Ga$_2$FeTe$_4$ (P-42m) / HSE12s (remark: not the ground state) / net spin moment: 0.57 Bohr magnetons per atom
wurtzite AlP (P63mc), -1.6% biaxial strain in the (0001) plane / PET-OMat-S (machine-learned potential) / isotropic average of the lattice thermal conductivity tensor at 300 K: 79.34 W/m-K / in-plane (⊥ c) lattice thermal conductivity at 300 K: 79.95 W/m-K / lattice thermal conductivity κ$_L$ along c at 300 K: 78.13 W/m-K / Tr(κ$_L$)/3 at 300 K with zero isotopic mass variance: 79.34 W/m-K; vs measured: unstrained AlP (cubic, F-43m): thermal conductivity = 92 W/(m K); unstrained AlP (sphalerite, F-43m): thermal conductivity = 92 W/(m K) (300 K)